Simulation summary

Within r2SCAN+U, V2P5O16 in P2/c is found to have a closest P–O contact distance of 1.49 Å and a closest V–O contact distance of 1.88 Å.
Within r²SCAN, BaPdIn5 in P4/mmm is found to have a closest Pd–In contact distance of 2.85 Å and a closest Ba–In contact distance of 3.43 Å.
Within r²SCAN, Mn3InSb5 in P6/mmm is found to have a distance between nearest manganese atoms of 2.73 Å, a closest Mn–Sb contact distance of 2.73 Å and a closest In–Sb contact distance of 3.73 Å.
Within r2SCAN+rVV10, HgNpSnI6 in P312 is found to have a closest Np–I contact distance of 3.02 Å, a closest Sn–I contact distance of 3.15 Å and a closest Hg–I contact distance of 3.48 Å.
KHg2AuBr8 in P-1 was studied in r2SCAN+rVV10, where its closest Au–Br contact distance equals 2.45 Å, its closest Hg–Br contact distance equals 2.45 Å and its closest K–Br contact distance equals 3.12 Å.
Mg7PtGe2 in P3m1 was studied in r²SCAN, where its closest Mg–Pt contact distance equals 2.61 Å, its closest Mg–Ge contact distance equals 2.67 Å and its distance between nearest magnesium atoms equals 2.82 Å.
Within r2SCAN+U, CoFeAlO4 in P4_1 is found to have a closest Fe–O contact distance of 1.89 Å, a closest Al–O contact distance of 1.90 Å and a closest Co–O contact distance of 2.04 Å.
Na2ZrTe2Se in C2/m was studied in r2SCAN+rVV10, where its closest Zr–Se contact distance equals 2.70 Å, its closest Zr–Te contact distance equals 2.91 Å and its closest Na–Se contact distance equals 3.01 Å.
MnCu7Zn4 in P-1 was studied in r²SCAN, where its closest Cu–Zn contact distance equals 2.53 Å and its closest Mn–Cu contact distance equals 2.58 Å.
NbV2Rh in P42/mmc was studied in r²SCAN, where its distance between nearest vanadium atoms equals 2.39 Å, its distance between nearest niobium atoms equals 2.48 Å and its closest V–Rh contact distance equals 2.71 Å.
Within r²SCAN, NaMgF3 in Pm-3m is found to have a closest Mg–F contact distance of 1.94 Å and a closest Na–F contact distance of 2.75 Å.
ordered SbSeBr0.5Cl0.5 in P3m1 was studied in r2SCAN+rVV10, where its closest Sb–Se contact distance equals 2.77 Å, its closest Sb–Cl contact distance equals 2.88 Å and its closest Sb–Br contact distance equals 3.01 Å.
Sr2CaBiP in P4/mmm was studied in r2SCAN+rVV10, where its closest Ca–P contact distance equals 2.70 Å, its closest Sr–P contact distance equals 2.87 Å and its closest Sr–Bi contact distance equals 3.94 Å.
Within r2SCAN+rVV10, C6H7N3O in C2/c is found to have a closest H–N contact distance of 1.02 Å, a closest C–H contact distance of 1.08 Å, a closest C–O contact distance of 1.24 Å and a closest C–N contact distance of 1.34 Å.
Within r²SCAN, SrNiPu2N4 in Cmcm is found to have a closest Ni–N contact distance of 1.91 Å, a closest Pu–N contact distance of 2.26 Å and a closest Sr–N contact distance of 2.68 Å.
ordered Pd3Ga0.5Al0.5 in P4/mmm was studied in r²SCAN, where its closest Pd–Al contact distance equals 2.73 Å, its distance between nearest palladium atoms equals 2.73 Å and its closest Pd–Ga contact distance equals 2.74 Å.